Simulation summary

Crystal; Symmetry; Functional; Bulk modulus B [GPa]
InAl5P6; C222, No. 21; GFN1-xTB (tight binding); 70
Ba2Ag2S3O; Fmmm; PBEsol; 60